Within r2SCAN, a 4H-SiC channel with an a-Be0.9Y0.1O1.05 dielectric (remark: a learned potential made the glass) is found to have a mass density of the insulator of 2.78 g/cm³ and a relative permittivity of the insulating film at optical frequencies of 2.77.
a 4H-SiC channel with an a-Nb0.7Hf0.3O2.35 dielectric was studied in r2SCAN (remark: a learned potential made the glass), where its mass density of the insulator equals 4.47 g/cm³ and its relative permittivity of the insulating film at optical frequencies equals 3.60.
amorphous Ta0.7Si0.3O2.35 on 4H-SiC was studied in r2SCAN (remark: a learned potential made the glass), where its mass density of the insulator equals 5.44 g/cm³ and its relative permittivity of the insulating film at optical frequencies equals 3.29.
a GaN channel with an a-Al0.6Sc0.4O1.5 dielectric was studied in r2SCAN (remark: a learned potential made the glass), where its mass density of the insulator equals 3.15 g/cm³ and its relative permittivity of the insulating film at optical frequencies equals 3.18.